Task: estimate the PBEsol+D3(BJ) result for As3N5 (#44).
Answer: hole mass (harmonic mean over directions) 1.339 m_e

Task: estimate the DFT (LDA) result for Pb2SnTiO6 (#123).
Answer: hole mass (harmonic mean over directions) 0.449 m_e

Task: estimate the DFT-PBE result for GaAlO3 (#8) (-0.5% biaxial strain in the (001) plane).
Answer: hole mass (harmonic mean over directions) 3.711 m_e, energy relative to the unstrained cell 0.664 meV/atom and mean in-plane stress, positive in tension -1.741 GPa

Q: What does DFT-PBE give for InAl3P2As2 (Pmm2) (+1.6% uniaxial strain along [100])?
A: The hole mass (harmonic mean over directions) is 0.242 m_e, the energy relative to the unstrained cell is 1.872 meV/atom and the uniaxial stress, positive in tension is 1.603 GPa.